PBE0@PBE run on AlAs4Ga3 (11-20) (#156), 10.1 Å thick layer finished: computed band gap Eg = 2.52 eV [expt.: Ga0.75Al0.25As (alloy, F-43m): band gap 1.81 eV (film, 300 K, direct, reflectivity)]